Computed values

At the r²SCAN+rVV10 level, N,N-dimethylaniline adsorbed on clean copper (111) surface (slab cell with a surface area of 0.88 nm²) shows a shortest distance from the molecule's C to the surface's Cu of 2.59 Å and a net Bader charge of the adsorbed molecule of 0.01 e.